* O vacancy near the interface of HfO2/SiO2 on Si(001) (model 2), 1.0 Å into the amorphous SiO2 from interface 3, the second interface of SiO2 with HfO2, at a site bonded to 2 Si: HSE06 (remark: one site in one model; one charge is only metastable; this method missed its lab check) (+1/0) charge transition level above the Si VBM -0.63 eV, (+1/0) charge transition level below the CBM of Si 1.76 eV, +1/0 CTL referenced to the VBM of amorphous HfO2 2.11 eV, depth of the (+1/0) defect level below the conduction band edge of amorphous HfO2 3.44 eV, +1/0 CTL referenced to the VBM of amorphous SiO2 2.97 eV, depth of the (+1/0) defect level below the conduction band edge of amorphous SiO2 4.50 eV
* a regular Si-Si bond with added Cl near the interface of SiO2 on Si(001) (model 2), 1.9 Å into the Si from interface 1: HSE06 (remark: one site in one model; the passivant doesn't stay bonded at the defect; the defect moves or rebonds away from this site; its rebonding leaves an atom further out short of a bond; this method missed its lab check) (0/-1) charge transition level above the Si VBM 0.58 eV